DFT results

In4 Ir1 Pt1 Y2 (001) surface in Amm2, Y termination above 2 In and Ir by r2SCAN -> WF 3.36 eV
GaSi64 in P-43m, (100) surface, ending in 7 Si (out of 8 Si) over GaSi8, 8 Si and 8 Si by r2SCAN -> WF 5.01 eV